* In3P2Sb (No. 44), (010)-oriented surface, 6.5 Å thick film: AM05 workfunction 4.46 eV
* YCI (No. 12), isolated sheet, 2-layer: r²SCAN+rVV10 workfunction 4.39 eV
* AlIn3P2As2 (Fmm2): AM05 (remark: doubtful: it includes the strain energy of another functional's geometry) formation energy -0.26 eV per atom
* 2H-TaS2 (P63/mmc), sheet, 3 layers: vdW-DF-cx N(E) within ~0.2 eV of EF 0.755 states/eV per atom
* tetragonal HfO2, (100)-oriented surface, 8.9 Å thick film: HSE06@PBE electron affinity (EA) 1.39 eV [lab value: HfO2 (phase not stated): electron affinity 2.7 eV]
* MgBi (No. 187), (11-20)-oriented surface, 9.1 Å thick film: GGA-PBEsol workfunction 3.71 eV
* Sn3SiGe5C9 (No. 157), substitutional Sb on the Sn site, substitution level 1/6: GGA-PBEsol unit-cell edge length a 5.753 angstrom, unit cell dimension c 8.207 angstrom, mean dopant–neighbour distance over the 4 closest atoms 2.109 angstrom, change in average atomic volume -0.146 %
* beta-Ga2O3 (No. 12), (110)-oriented surface, 6.0 Å thick film: GGA-PBE electron affinity (EA) 4.95 eV [lab value: Ga2O3 (C2/m): electron affinity 4 eV (approximate)]
* Cu3Sn (No. 194), (0001)-oriented surface, 4.3 Å thick film: PBE+D3 (remark: doubtful: it includes the strain energy of another functional's geometry) surface formation energy 1.38 J/m²
* HInO2 (No. 31), (100)-oriented surface, 10.0 Å thick film: r²SCAN+rVV10 IP 6.73 eV
* Sc6InGaAl4N12 (No. 2): GGA-PBEsol directional harmonic mean hole mass ⟨1/mh*⟩⁻¹ 0.575 m_0, energy of mixing ΔE_mix (reference states: Sc3InAl2N6 and Sc3GaAl2N6, both in space group C2/m) 3.632 meV/atom
* TiW2NbSi4 (No. 25), neutral Ti-on-W antisite defect (next to 4 Nb, 6 Si and 2 W), 32-atom simulation cell, with respect to the elemental phases: GGA-PBEsol ΔEf -1.27 eV
* MgCd2Zn3O6 (No. 157), (10-10)-oriented surface, 15.3 Å thick film: r²SCAN+D4 IP 5.82 eV
* Pb2SSe (No. 166), (11-20)-oriented surface, 8.5 Å thick film: PET-OMAD-S (machine-learned potential) surface formation energy 0.34 J/m²
* GaAlN2, (11-20)-cut slab, t ≈ 8 Å, outermost Ga atoms replaced with In: GGA-PBE electron affinity (EA) 3.81 eV
* ZnSiCl6 (R-3): GLLB-SC theoretical minimum direct band gap 4.095 eV